* WTiC (P3m1, no. 156): GGA-PBEsol density of electronic states g(E) within roughly 0.2 eV on either side of the Fermi level 0.344 states/eV per atom, average vF 2.196 10⁵ m/s
* In₄Cu (C2/m, no. 12), at 6 GPa: PW91 density of electronic states g(E) within roughly 0.2 eV on either side of the Fermi level 0.407 states/eV per atom
* Ba2PbSnO6 (P4/mmm), -1% biaxial strain in the (001) plane: DFT-LDA (remark: doubtful) density of electronic states g(E) within roughly 0.2 eV on either side of the Fermi level 0.063 states/eV per atom
* Ti₂HfN₃ (P3̄m1, no. 164), under biaxial strain of -1.6% in the (112̄0) plane: optB88-vdW (remark: doubtful: the k-mesh, or the interpolation on it, may be too coarse) density of electronic states g(E) within roughly 0.2 eV on either side of the Fermi level 0.346 states/eV per atom